Calculated properties

Calculations on perovskite potassium cobalt fluoride with r²SCAN+U yield a mean Bader basin volume V_Bader of K of 17.8 Å^3, a mean Bader basin volume V_Bader of Co of 8.9 Å^3 and a mean Bader basin volume V_Bader of F of 13.5 Å^3.